Calculated properties

crystal; theory; minimum adatom–Ag distance in the ground-state adsorption geometry [Å]; elevation above the unadsorbed surface's outermost atom at the energetically lowest site [Å]; net atomic charge from Bader analysis at the most stable site [e]; Hirshfeld spin moment (absolute value) of the adsorbed atom at its global-minimum adsorption site [μB]
Cl/Ag(100) (single adatom); r2SCAN+rVV10; 2.73; 1.80; -0.58; 0.00